Computed values

With r2SCAN meta-GGA, we obtain for Mo3RhB3 [Cmcm, #63] an elastic modulus c11 of 515 GPa, an elastic modulus c12 of 231 GPa, an elastic modulus c13 of 224 GPa, an elastic modulus c22 of 500 GPa, an elastic modulus c23 of 198 GPa and an elastic modulus c33 of 503 GPa.

With r2SCAN+U, we obtain for BaTi8O16 [I-4] an elastic modulus c11 of 194 GPa, an elastic modulus c12 of 121 GPa, an elastic modulus c13 of 84.3 GPa, an elastic modulus c33 of 301 GPa, an elastic modulus c44 of 73.6 GPa and an elastic modulus c66 of 15.4 GPa.

With r2SCAN meta-GGA, we obtain for ordered Ba0.375Ca0.625 [Cmmm, #65] an elastic modulus c11 of 17.4 GPa, an elastic modulus c12 of 9.9 GPa, an elastic modulus c13 of 12.5 GPa, an elastic modulus c22 of 17.9 GPa, an elastic modulus c23 of 12.5 GPa and an elastic modulus c33 of 12.1 GPa.

Calculations on Tb(OH)2Cl [P21/m] with r2SCAN meta-GGA yield an elastic modulus c46 of 4.9 GPa.

With r2SCAN+rVV10, we obtain for K2UTe3 [C2/m] an elastic modulus c46 of 8.1 GPa.

With r2SCAN meta-GGA, we obtain for Na2OsO5 [Cc, #9] an elastic modulus c46 of 3.2 GPa.

With r2SCAN meta-GGA, we obtain for Pr4O4Se3 [Amm2, #38] an elastic modulus c11 of 160 GPa, an elastic modulus c12 of 48.5 GPa, an elastic modulus c13 of 48.6 GPa, an elastic modulus c22 of 178 GPa, an elastic modulus c23 of 60.1 GPa and an elastic modulus c33 of 124 GPa.

With r2SCAN+rVV10, we obtain for GaSn2Sb [I-42d, #122] an elastic modulus c11 of 72.0 GPa, an elastic modulus c12 of 35.9 GPa, an elastic modulus c13 of 34.4 GPa, an elastic modulus c33 of 73.1 GPa, an elastic modulus c44 of 34.4 GPa and an elastic modulus c66 of 35.3 GPa.

Calculations on LaSnOS2 [P4/nmm, #129] with r2SCAN meta-GGA yield an elastic modulus c11 of 132 GPa, an elastic modulus c12 of 38.2 GPa, an elastic modulus c13 of 46.6 GPa, an elastic modulus c33 of 61.4 GPa, an elastic modulus c44 of 25.4 GPa and an elastic modulus c66 of 45.2 GPa.

With r2SCAN+rVV10, we obtain for SnGe3Se4 [Pm] an elastic modulus c11 of 36.7 GPa, an elastic modulus c12 of 34.0 GPa, an elastic modulus c13 of 11.1 GPa, an elastic modulus c22 of 86.3 GPa, an elastic modulus c23 of 11.1 GPa and an elastic modulus c33 of 50.4 GPa.

Calculations on Ba2Pd3 [Cmce, #64] with r2SCAN meta-GGA yield an elastic modulus c44 of 17.8 GPa, an elastic modulus c55 of 32.7 GPa and an elastic modulus c66 of 11.7 GPa.

Calculations on Y2ZnRhO6 [P21/c, #14] with r2SCAN meta-GGA yield an elastic modulus c46 of 3.6 GPa.

With r2SCAN meta-GGA, we obtain for LaTm3S6 [P21/m] an elastic modulus c11 of 131 GPa, an elastic modulus c12 of 40.2 GPa, an elastic modulus c13 of 56.8 GPa, an elastic modulus c22 of 139 GPa, an elastic modulus c23 of 55.3 GPa and an elastic modulus c33 of 142 GPa.

With r2SCAN meta-GGA, we obtain for Ba2RhAu [P21/m, #11] an elastic modulus c46 of -0.1 GPa.

With r2SCAN meta-GGA, we obtain for Cu2HfTe2S [C2/m] an elastic modulus c46 of 1.6 GPa.

Calculations on CsBiO2 [C2/c, #15] with r2SCAN meta-GGA yield an elastic modulus c11 of 39.0 GPa, an elastic modulus c12 of 14.3 GPa, an elastic modulus c13 of 24.2 GPa, an elastic modulus c22 of 20.4 GPa, an elastic modulus c23 of 18.2 GPa and an elastic modulus c33 of 72.6 GPa.